Computed values

fluorine-terminated silicon (100) in the 2×1 reconstruction (one F at each end of every dimer), one impact of a neutral 5 eV H atom, normal incidence, aimed 0.1 Å from the highest Si atom, on a line passing 0.59 Å from an F 1.5 Å above the top and 0.10 Å from an Si at the top, slab at 0 K, at the moment of greatest force on the projectile / RPBE on r²SCAN geometries (remark: not checked against measurements; one trajectory, not a mean) / potential energy change ΔE_pot from the resting slab and far-off projectile: 3.26 eV
reconstructed clean β-Si₃N₄(0001), one impact of a neutral 75 eV Ar atom, incident along the normal, aimed at a point 0.1 Å from the highest Si atom, on a line that passes 0.10 Å from Si 0.6 Å below the top and 1.66 Å from N at the top, slab at 0 K, at the moment of the greatest force on the projectile / PBEsol on r²SCAN geometries (remark: not checked against measurements; one trajectory, not a mean) / potential energy change ΔE_pot from the resting slab and far-off projectile: 36.53 eV